Computed values

ZrNbNi2 [Pm], -2.4% uniaxial strain along [010] by DFT-r2SCAN => longest Nb–neighbour distance in the first coordination sphere 2.802 Å, mean ε_trans 1.046 %
NbWMo2 [P2/m, monoclinic], -2% isotropic strain within the (001) plane by DFT-PBE => longest Nb–neighbour distance in the first coordination sphere 2.838 Å, perpendicular strain ε⊥ along the (001) normal 2.124 %